Crystal, Symmetry, System, Method, Remark, Result, expt.
Sr2AlNbO6, Fm-3m, "Na substituting for Nb, 1 in 4", r²SCAN, -, lattice constant a 7.843 Å; average of the 6 shortest interatomic distances from the doping site 2.132 Å; relative variation of the volume per atom 2.163 %, -
La9ScSn2, P4/mmm, "In substituting for Sn, 1 in 4", r²SCAN, -, lattice constant a 5.066 Å; c lattice constant 15.37 Å; average of the 12 shortest interatomic distances from the doping site 3.603 Å; relative variation of the volume per atom 0.290 %, -
AlGa3PSb3, Pmm2, -, GGA-PBEsol, -, lattice constant a 4.214 Å; b lattice parameter 4.218 Å; c lattice constant 11.85 Å, -
MgGeF4, P1, -, rVV10, -, lattice constant a 4.783 Å; b lattice parameter 5.611 Å; c lattice constant 7.213 Å; volumetric mass density 3.420 g/cm3; mean distance to the closest neighbouring atom 1.945 Å; average spacing between neighboring layers 6.257 Å, -
Cu2CdGeSe4, Fmm2, -, r²SCAN, -, lattice constant a 8.171 Å; b lattice parameter 8.169 Å; c lattice constant 11.08 Å; volumetric mass density 5.639 g/cm3; mean distance to the closest neighbouring atom 2.439 Å; mean nearest-neighbour (NN) distance of cadmium for a coordination number of 4 2.665 Å, "Cu2CdGeSe4 (stannite, I-42m): density 5.707 g/cm³ (300 K, X-ray)"
ZrHf5N4O6, Cm, -, r²SCAN, -, lattice constant a 10.54 Å; b lattice parameter 4.032 Å; c lattice constant 10.55 Å; conventional-cell β 90.15 deg, -
Ni2TiNa2S4, P-1, -, GGA-PBEsol, -, lattice constant a 3.484 Å; b lattice parameter 6.713 Å; c lattice constant 6.897 Å, -
VK3O8, I-42m, "Ti_V defect, 1 out of 4", r²SCAN, -, lattice constant a 6.725 Å; c lattice constant 7.611 Å; average of the 8 shortest interatomic distances from the doping site 1.989 Å; relative variation of the volume per atom 0.907 %, -
Mo7Nb, P4/mmm, "W_Mo defect (site 1 of 4), 1 out of 28", r²SCAN, -, lattice constant a 4.478 Å; c lattice constant 6.339 Å; average of the 8 shortest interatomic distances from the doping site 2.736 Å; relative variation of the volume per atom 0.052 %, -
Al5As3Se3, Pm, -, r²SCAN, -, lattice constant a 3.951 Å; b lattice parameter 11.84 Å; c lattice constant 5.659 Å, -
CrScO4, Cmcm, "vanadium replacing Cr, 1 out of 6", r²SCAN, -, lattice constant a 5.639 Å; b lattice parameter 8.373 Å; c lattice constant 6.541 Å; average of the 4 shortest interatomic distances from the doping site 1.713 Å; relative variation of the volume per atom -0.416 %, -
Fe11Si5, Pm-3m, -, GGA-PBEsol, -, lattice constant a 5.502 Å, -
WSr3O6, P21/c, "Mg_Sr defect (8-fold site), 16.7% Mg doping", HSE, -, lattice constant a 5.727 Å; b lattice parameter 5.927 Å; c lattice constant 10.11 Å; average of the 8 shortest interatomic distances from the doping site 2.626 Å; relative variation of the volume per atom -4.147 %, -
In2Se, P21/m, -, GGA-PBEsol, -, lattice constant a 4.065 Å; b lattice parameter 6.008 Å; c lattice constant 6.679 Å; volumetric mass density 6.596 g/cm3; mean distance to the closest neighbouring atom 2.863 Å; mean nearest-neighbour (NN) distance of selenium for a coordination number of 6 2.913 Å, In2Se (phase not stated): density 6.17 g/cm³
Al2PdTi3, Cmmm, -, r²SCAN, -, lattice constant a 3.815 Å; b lattice parameter 11.84 Å; c lattice constant 4.175 Å; volumetric mass density 5.356 g/cm3; mean distance to the closest neighbouring atom 2.706 Å; shortest interatomic contact 2.688 Å, -
Ga6P5As, P31m, "Si substituting for P (site 2 of 2), 1 in 15", r²SCAN, -, lattice constant a 6.706 Å; c lattice constant 6.388 Å; average of the 4 shortest interatomic distances from the doping site 2.363 Å; relative variation of the volume per atom 0.438 %, -
V3Nb2Ta2C7, R-3m, "Pb_V defect (site 2 of 2), 16.7% Pb doping", r²SCAN, -, lattice constant a 3.112 Å; c lattice constant 54.16 Å; average of the 6 shortest interatomic distances from the doping site 2.668 Å; relative variation of the volume per atom 5.493 %, -
AlGaFe3, R-3m, "Cd_Al defect, 25% Cd doping", GGA-PBEsol, -, lattice constant a 4.988 Å; c lattice constant 18.23 Å; average of the 9 shortest interatomic distances from the doping site 2.737 Å; relative variation of the volume per atom 1.344 %, -
Ir3B2, Fdd2, -, r²SCAN, -, lattice constant a 10.11 Å; b lattice parameter 12.09 Å; c lattice constant 3.887 Å, -
PbAg2Br4, C2/m, -, GGA-PBEsol, -, lattice constant a 13.40 Å; b lattice parameter 4.482 Å; c lattice constant 7.469 Å; volumetric mass density 5.674 g/cm3; mean distance to the closest neighbouring atom 2.656 Å; conventional-cell β 104.3 deg, -
Al2GaPdLa, -, "thin film exposing the (100) face, t_film ≈ 9 Å, surface ∥ parent {100}_tet", GGA-PBEsol, -, lattice constant a 4.373 Å; b lattice parameter 10.55 Å; mean distance to the closest neighbouring atom 2.628 Å; vertical distance between the top and bottom atoms 6.695 Å, -
MoNb4HfN6, R3, -, r²SCAN, -, lattice constant a 5.148 Å; c lattice constant 16.76 Å, -
BaIrO4, C2/c, -, r²SCAN, -, lattice constant a 6.673 Å; b lattice parameter 10.05 Å; c lattice constant 6.242 Å; volumetric mass density 6.645 g/cm3; mean distance to the closest neighbouring atom 1.999 Å; conventional-cell β 109.9 deg, -
Hg2Cd2S3Te, Pm, "Cu_Hg defect (next to 3 S and 1 Te), 1 out of 8", r²SCAN, -, lattice constant a 7.034 Å; b lattice parameter 4.192 Å; c lattice constant 7.392 Å; average of the 4 shortest interatomic distances from the doping site 2.400 Å; relative variation of the volume per atom -2.823 %, -
La2SbTe3, P4/nmm, "P_Te defect (site 1 of 3), 4.17% P doping", r²SCAN, -, lattice constant a 4.462 Å; c lattice constant 19.09 Å; relative variation of the volume per atom -0.951 %, -
W2N3, P63/mmc, "Nb_W defect, 1 out of 16", r2SCAN+rVV10, -, lattice constant a 2.898 Å; c lattice constant 15.33 Å; average of the 6 shortest interatomic distances from the doping site 2.162 Å; relative variation of the volume per atom 0.358 %, -
Sr2Ir3CuGa4, P-4m2, "Ca substituting for Sr, 25% Ca", r²SCAN, -, lattice constant a 4.278 Å; c lattice constant 10.23 Å; average of the 16 shortest interatomic distances from the doping site 3.278 Å; relative variation of the volume per atom -1.273 %, -
trirutile VTa2O6, -, "Ga_V defect, 1 out of 4", r²SCAN, not the ground state, lattice constant a 4.747 Å; c lattice constant 9.131 Å; average of the 6 shortest interatomic distances from the doping site 2.027 Å; relative variation of the volume per atom -0.833 %, -
fergusonite NbGdO4, -, "Cd_Nb defect, 1 out of 4", GGA-PBEsol, -, lattice constant a 7.235 Å; b lattice parameter 11.11 Å; c lattice constant 5.233 Å; average of the 4 shortest interatomic distances from the doping site 2.170 Å; relative variation of the volume per atom 1.815 %, -
Ba3ZrTa2O9, P4/mmm, "S substituting for O (site 2 of 4), 1 in 18", r²SCAN, -, lattice constant a 4.135 Å; c lattice constant 12.82 Å; average of the 2 shortest interatomic distances from the doping site 2.410 Å; relative variation of the volume per atom 3.798 %, -
Ca4Al6O13, I-43m, "In substituting for Ca, 1 in 8", r²SCAN, -, lattice constant a 8.807 Å; average of the 4 shortest interatomic distances from the doping site 2.304 Å; relative variation of the volume per atom -0.062 %, -
NaGaTe2, I-42d, -, r²SCAN, -, lattice constant a 7.150 Å; c lattice constant 10.58 Å, -